Simulation summary

La<sub>2</sub>Au<sub>4</sub>ZnAl<sub>3</sub> (space group P-4m2) | r²SCAN | absorption of a small sphere in water (400 to 700 nm): 26 μm²/μm³ | absorption of a small sphere in water (700 to 1350 nm): 5.4 μm²/μm³
Ru<sub>4</sub>InSn<sub>6</sub> (space group I-42m) | r²SCAN | absorption of a small sphere in water (400 to 700 nm): 8.8 μm²/μm³ | absorption of a small sphere in water (700 to 1350 nm): 4.3 μm²/μm³
Pd<sub>2</sub>PtCu<sub>2</sub>Au<sub>2</sub> (space group C2/m) | r²SCAN | absorption of a small sphere in water (400 to 700 nm): 18 μm²/μm³ | absorption of a small sphere in water (700 to 1350 nm): 3.6 μm²/μm³
Ag<sub>15</sub>InSn<sub>4</sub> (space group P4/mmm) | r²SCAN | absorption of a small sphere in water (400 to 700 nm): 20 μm²/μm³ | absorption of a small sphere in water (700 to 1350 nm): 1.7 μm²/μm³
Sr<sub>2</sub>InSbP (space group P2<sub>1</sub>/m) | r2SCAN+rVV10 | absorption of a small sphere in water (400 to 700 nm): 10 μm²/μm³ | absorption of a small sphere in water (700 to 1350 nm): 3.9 μm²/μm³
BaRh<sub>6</sub>Ge<sub>3</sub>Si (space group P-6m2) | r²SCAN | absorption of a small sphere in water (400 to 700 nm): 15 μm²/μm³ | absorption of a small sphere in water (700 to 1350 nm): 4.4 μm²/μm³
Mg<sub>3</sub>TiIr<sub>2</sub> (space group Fd-3m) | r²SCAN | absorption of a small sphere in water (400 to 700 nm): 9.2 μm²/μm³ | absorption of a small sphere in water (700 to 1350 nm): 4.8 μm²/μm³
PdCu<sub>2</sub>Ga<sub>8</sub> (space group C2/m) | r²SCAN | absorption of a small sphere in water (400 to 700 nm): 8.1 μm²/μm³ | absorption of a small sphere in water (700 to 1350 nm): 1.8 μm²/μm³